Simulation summary

We ran rev-vdW-DF2//r2SCAN+rVV10 on rearranged bare monoclinic HfO<sub>2</sub>(001) after adsorption of 8.5 HF/nm² (simulation cell with a 1.05 nm² cross-section parallel to the surface) (remark: a rebuilt layer, which a real surface needn't reach) and found that its modification-induced vacuum level shift, measured against the potential deep inside the slab is -0.50 eV. We ran r2SCAN+rVV10 on a single Ni adatom on monolayer WSe<sub>2</sub> and found that its shortest distance to an Se atom at the transition state of the lowest-barrier hop is 2.13 Å, its elevation above the unadsorbed surface's outermost atom at the activated state of the easiest hop is 1.09 Å, its q<sub>Bader</sub>(TS), lowest-barrier hop is 0.25 e and its absolute value of the Hirshfeld-projected spin moment on the adatom, easiest-hop TS is 0.00 μ_B. When the reaction O-H* + SiH2(NEt2)2 → O-SiH2(NEt2)* + HNEt2 (SiH2(NEt2)2 = bis(diethylamino)silane) on methylated amorphous SiO<sub>2</sub> as a model for SiOCH, with 2.8 Si–CH<sub>3</sub> nm⁻² and 1.4 OH nm⁻² (1.45 nm² supercell, gas pressure 10 Pa) is calculated with transition-state theory on ωB97M-V//r2SCAN+rVV10 (remark: r2SCAN+rVV10 missed its lab check on sticking probabilities; a higher saddle may lie on the way; one patch of a glass that a learned potential made; the slab may have a lower form), the log10(r<sub>net</sub> / s⁻¹) per site at 150 °C, competing reactions neglected is 2.8, the log10(r<sub>net</sub> / s⁻¹) per site at 250 °C, competing reactions neglected is 1.6, the log10(r<sub>net</sub> / s⁻¹) per site at 350 °C, competing reactions neglected is 0.8 and the log10(r<sub>net</sub> / s⁻¹) per site at 450 °C, competing reactions neglected is 0.2. We ran PBE0-D3(BJ)/SMD//B3LYP-D4 with 12 explicit outer waters on the conversion of [Ca(H<sub>2</sub>O)<sub>8</sub>]²⁺ to the neutral complex [Ca(C<sub>3</sub>H<sub>2</sub>O<sub>4</sub>)(H<sub>2</sub>O)<sub>7</sub>] in aqueous solution by uptake of C<sub>3</sub>H<sub>2</sub>O<sub>4</sub>²⁻ and loss of H<sub>2</sub>O (ligand, in any protonation state: malonate) (remark: the same calculation in ωB97M-V/SMD missed its lab check; the method's mean absolute error on like measurements is 2.2 log units) and found that its log10 of the stability constant at 25 °C is 4.8. We ran HSE06 on r2SCAN geometries on an In atom (bonded to 5 O at 2.05 to 2.23 Å) in a-In-Zn-O (cation ratio In:Zn = 1:2) (defect-free, melt-quenched sample 1) (remark: such values missed their lab check, which had only other elements; a learned potential made the glass) and found that its ¹¹⁵In NMR quadrupolar coupling parameter C_Q is 125 MHz. We ran r²SCAN on an O atom (bonded to 2 Ga and 2 Zn; to 2 Ga and 1 Zn without the defect; 2.63 Å from the defect) at interstitial H (charge -1; as H on metal; nearest metals Zn at 1.5 Å, Ga at 2.5 Å, Ga at 2.7 Å, In at 2.9 Å and Ga at 3.0 Å) in amorphous InGaZnO4 (cooled at 3 K/ps) (remark: not checked against measurements; a learned potential made the glass; usually not the lowest form at this charge; includes a lasting rearrangement of the glass; without the cell's charged background, about 0.2 eV higher per unit of positive charge; with the core hole its sign may differ) and found that its initial-state O 1s core-level shift (CLS) from the mean O binding energy in the defect-free film is 0.61 eV and its ΔE<sub>B</sub>(O 1s, initial state) with respect to the same site in the defect-free cell is 0.43 eV. When [Hf(H<sub>3</sub>SiO<sub>4</sub>)(OH)<sub>3</sub>(H<sub>2</sub>O)<sub>2</sub>](aq) (distorted octahedral, singlet, ligand bound by 1 O, protonated at O ×3; ligand, in any protonation state: silicate) is calculated with ωB97M-V/SMD//B3LYP-D4 with no outer waters, the HOMO eigenvalue is -10.729 eV, the LUMO eigenvalue (state may have diffuse character) is 0.516 eV, the gas-to-solution transfer energy (continuum solvent model) is -195.3 kJ/mol and the μ is 15.29 D. We ran HSE on the point defect Os<sub>Ga</sub> in monoclinic Ga<sub>2</sub>O<sub>3</sub> (energetically preferred configuration in each charge state) (remark: the supercell may bias an open shell's anisotropy; not checked against measurements) and found that its lowest eigenvalue of the elastic dipole tensor in charge state 0 (positive for lattice expansion) is 2.8 eV, its P<sub>2</sub> (q = 0), elastic dipole tensor eigenvalue with P<sub>1</sub> ≤ P<sub>2</sub> ≤ P<sub>3</sub> (positive for expansion) is 5.2 eV and its largest eigenvalue of the defect force-dipole tensor at charge 0 (positive when the defect expands the lattice) is 7.1 eV.